Computed values

At the DFT (r2SCAN) level, Mg4Ru in #87 shows a Bader volume averaged over Mg sites of 8.7 Å3 and a Bader volume averaged over Ru sites of 58.8 Å3.